Calculated properties

formula  space group  case  functional  remark  result  experiment
rhombohedral K3B6O10Cl  R3m, rhombohedral  neutral K-site vacancy, 60-atom cell  HSE06  -  calculated maximum gap around the Fermi energy 6.944 eV; maximum site-projected spin moment 0.275 Bohr magnetons  -
tetragonal MoHf5Si4  P4/m, tetragonal  neutral interstitial Mo, 30-atom cell, from the pure elements  r²SCAN  -  defect formation energy 4.54 eV  -
hexagonal Pt5Cr  P-62m, hexagonal  -  GGA-PBEsol  -  net spin moment 0.40 Bohr magnetons per atom  -
orthorhombic In2NiY  Cmcm, orthorhombic  Mn atom occupying a Ni lattice site, 1 in 8  HSE06  -  substitution energy 1.12 eV  -
rhombohedral TeSe2  R-3m, rhombohedral  ultrathin sheet, 2 layers  TPSS  doubtful: the reference from which the result counts may be unsound  E_vac − E_VBM 5.54 eV  -
tetragonal CuIr  P4/nmm, tetragonal  (001) facet, 14.0 Å film  GGA-PBEsol  -  vacuum work function 5.76 eV  -
trigonal CuBaO6I  P312, trigonal  neutral Cu-site vacancy, 54-atom cell  GGA-PBEsol  -  total magnetic moment per cell 7 Bohr magnetons; maximum site-projected spin moment 0.875 Bohr magnetons  -
orthorhombic In4TlI5  Immm, orthorhombic  (100) facet, 9.6 Å film  MACE-MPA-0 (machine-learned potential)  -  surface formation energy 0.08 J m-2  -
tetragonal Al5Pd4Mn  P4/mmm, tetragonal  (110) facet, 8.5 Å film  PET-OMat-S (machine-learned potential)  -  surface formation energy 1.21 J m-2  -
monoclinic Pb2SeTe  P2/m, monoclinic  I atom occupying a Se lattice site (site 2 of 2), 1 in 6  GGA-PBEsol  -  substitution energy 0.19 eV  -
tetragonal Ir5Mg2B2As  P4/mbm, tetragonal  neutral Mg-on-Ir antisite (14-fold site), 40-atom cell, from the pure elements  r²SCAN+SOC  doubtful: it includes the strain energy of another functional's geometry  defect formation energy 0.79 eV  -
hexagonal Mo5Ge3C  P6_3/mcm, hexagonal  Si atom occupying a C lattice site, 1 in 4  r²SCAN  -  average DOS within approximately ±0.4 eV of the Fermi level 0.752 states/eV per atom  -
tetragonal AlIn4PAs4  I-4m2, tetragonal  (100) facet, 4.2 Å film  HISS  -  calculated electronic band gap 2.47 eV  -
monoclinic Ni4Ti4Ge3Si5  Pm, monoclinic  Pt atom occupying a Ni lattice site (site 1 of 4), 1 in 8  r²SCAN+rVV10  -  average DOS within approximately ±0.4 eV of the Fermi level 0.596 states/eV per atom  -
hexagonal BP  P6_3/mmc, hexagonal  -  LDA  -  calculated electronic band gap 0.59 eV  BP (F-43m): band gap 2.1 eV (indirect)
Pd3Au2AgSn6  C2/m  Ga substituting for Sn (next to 2 Ag, 1 Au and 3 Pd), 1 in 18  MS-B86bl  doubtful: it includes the strain energy of another functional's geometry  substitution energy 0.13 eV  -
rhombohedral Co2VSi3  R3m, rhombohedral  Mn atom occupying a Co lattice site (next to 5 Si and 3 V), 1 in 8  GGA-PBEsol  -  average DOS within approximately ±0.4 eV of the Fermi level 0.645 states/eV per atom  -
monoclinic Cu3Ni8  C2/m, monoclinic  -  GGA-PBEsol  -  lattice constant a 7.798 Å; b-axis length 3.489 Å; c-axis lattice parameter 8.895 Å; mass density 9.390 g/cm³; mean nearest-neighbour distance 2.442 Å; β (conventional cell) 105.2 deg  -
triclinic Ga2B2As3Sb  P1, triclinic  -  r²SCAN  -  median optical transition energy 4.285 eV  -
Y6ZnTe2  P-62m  S substituting for Te, 1 in 6  HSE06  -  substitution energy 0.22 eV  -
Au8Pd2Y  -  (100) surface slab, about 7 Å thick (on the ordered crystal's own axes), with Li for the outermost Au  HISS  doubtful  average DOS within approximately ±0.2 eV of the Fermi level 0.322 states/eV per atom  -
triclinic Bi4Pb7Se13  P-1, triclinic  neutral interstitial Cu, 48-atom cell, from the pure elements  AM05  doubtful: it includes the strain energy of another functional's geometry  defect formation energy 1.21 eV  -
monoclinic ZnCd3Te2Se2  C2, monoclinic  -  GGA-PBEsol  -  bulk modulus B_0 50 GPa  -
Cu3SbS4  Pmn21  -  r²SCAN  doubtful: the average over energy may be far from the value at the Fermi level itself, and can even change the other way  average DOS within approximately ±0.4 eV of the Fermi level 0.207 states/eV per atom  -
orthorhombic Pd3Sr2P3  Immm, orthorhombic  Ca atom occupying a Sr lattice site (next to 6 P and 8 Pd), 25% Ca  r²SCAN+SOC  -  average DOS within approximately ±0.4 eV of the Fermi level 0.334 states/eV per atom  -
VSe  Cmcm  Co substituting for V, 1 in 16  HISS  doubtful  calculated maximum gap around the Fermi energy 2.997 eV  -
Fr2Sb3  Fmmm  -  r²SCAN  -  hole effective mass m_h* harmonically averaged over directions 0.513 m₀  -
Pd3Au4  Immm  (010) surface, 9.8 Å film  r²SCAN  -  surface formation energy 1.48 J m-2  -
Y2IrPd3Ga4  P-4m2  Si substituting for Ga (site 2 of 3), 1 in 12  GGA-PBEsol  doubtful: it relaxed to a cell whose proportions differ from the given one's by over 8%  substitution energy -0.19 eV  -
MgZrNi2  Fm-3m  (110) surface, 8.7 Å film  SevenNet-0 (machine-learned potential)  -  surface formation energy 1.23 J m-2  -
trigonal Hg3Cd3SeTe5  P3m1, trigonal  neutral interstitial Hg, 36-atom cell  PBEsol0  -  calculated maximum gap around the Fermi energy 1.207 eV; calculated highest occupied to lowest unoccupied eigenvalue gap 1.207 eV  -
tetragonal InAg2Au  I4/mmm, tetragonal  -  MS0  -  average DOS within approximately ±0.4 eV of the Fermi level 0.286 states/eV per atom  -